Computed values

Task: estimate the r2SCAN+rVV10 result for the (10-10) 180° domain wall in wurtzite BN (the zigzag inversion boundary IDB*, at -2% biaxial strain across the polar axis) (remark: not checked against measurements; small changes of the gap are unreliable).
Answer: calculated VBM–CBM gap (of a single domain, on the supercell's k-mesh) 5.71 eV, calculated VBM–CBM gap (with the walls, on the supercell's k-mesh) 5.66 eV, VBM shift relative to a single domain 0.00 eV and conduction band edge relative to a single domain's -0.05 eV